The Al vacancy next to a substitutional Hf impurity at the Al site in wurtzite AlN in P6₃mc (charge -1, spin 1/2, about C1 symmetry, nucleus: Al with 4 N at 1.88 to 1.90 Å, 4.6 Å from the atom with the most spin) was studied in DD-PBE0 on HSE06 geometries, where its quadrupole coupling eQVzz/h of ²⁷Al equals 1.87 MHz and its net spin on the atom (in its Voronoi cell) equals 0.004 electrons.